Computed values

r2SCAN+U+rVV10 gives CdI2-type VI2 (P-3m1) (at 300 K) a median group velocity v_g of the heat carriers in the most thermally resistive direction of 0.71 km/s and a median lifetime of heat-carrying phonons along the direction of lowest thermal conductivity of 24 ps.
r2SCAN+U gives AgNiFeF6 (P-31c) (for T = 300 K) a median group speed of heat-carrying modes in the direction of best heat conduction of 1.5 km/s and a median relaxation time τ of the heat carriers in the direction of maximum thermal conductivity of 3.8 ps.
r2SCAN+rVV10 predicts that LuSBr (Pmmn) (for T = 600 K) has a median group velocity v_g of the heat carriers in the most thermally resistive direction of 0.73 km/s and a median lifetime of heat-carrying phonons along the direction of lowest thermal conductivity of 9.3 ps.
DFT (r2SCAN) predicts that Sr2InAlO5 (Cmc21) (for T = 600 K) has a median group speed of heat-carrying modes in the direction of best heat conduction of 2.2 km/s and a median relaxation time τ of the heat carriers in the direction of maximum thermal conductivity of 1.7 ps.
DFT (r2SCAN) gives K2B2S7 (C2/c) (at 300 K) a median group speed of heat-carrying modes in the direction of best heat conduction of 2.1 km/s and a median relaxation time τ of the heat carriers in the direction of maximum thermal conductivity of 4.2 ps.
r2SCAN+rVV10 gives Ca2SnBr6 (P-31m) (at 300 K) a median group velocity v_g of the heat carriers in the most thermally resistive direction of 0.73 km/s and a median lifetime of heat-carrying phonons along the direction of lowest thermal conductivity of 6.0 ps.
r2SCAN+rVV10 gives As2TeSe2 (C2/m) (at 300 K) a median group velocity v_g of the heat carriers in the most thermally resistive direction of 1.1 km/s and a median lifetime of heat-carrying phonons along the direction of lowest thermal conductivity of 19 ps.
r2SCAN+U gives VSb2O5 (Pnma) (for T = 300 K) a median group velocity v_g of the heat carriers in the most thermally resistive direction of 1.0 km/s and a median lifetime of heat-carrying phonons along the direction of lowest thermal conductivity of 7.6 ps.
r2SCAN+U gives Ag2CuMnO4 (P2/m) (for T = 300 K) a median group speed of heat-carrying modes in the direction of best heat conduction of 2.3 km/s and a median relaxation time τ of the heat carriers in the direction of maximum thermal conductivity of 5.9 ps.
r2SCAN+rVV10 gives Bi2OSe2 (Cmc21) (for T = 300 K) a median group velocity v_g of the heat carriers in the most thermally resistive direction of 1.1 km/s and a median lifetime of heat-carrying phonons along the direction of lowest thermal conductivity of 11 ps.
DFT (r2SCAN) predicts that Yb3P6O6N8 (P-3) (for T = 300 K) has a median group speed of heat-carrying modes in the direction of best heat conduction of 1.4 km/s and a median relaxation time τ of the heat carriers in the direction of maximum thermal conductivity of 1.2 ps.
DFT (r2SCAN) predicts that ScSbO4 (Cmmm) (at 300 K) has a median group velocity v_g of the heat carriers in the most thermally resistive direction of 2.7 km/s and a median lifetime of heat-carrying phonons along the direction of lowest thermal conductivity of 15 ps.